Crystal; Symmetry; Method; Result
Hf2Zr3N6; P-3m1; r²SCAN; "mass density 8.89 g cm⁻³; cohesive energy (E_coh) 7.13 eV/atom; density of states at the Fermi energy 0.145 per eV per atom"
Tl8TiO6; R-3; r²SCAN+rVV10; bulk modulus B 30 GPa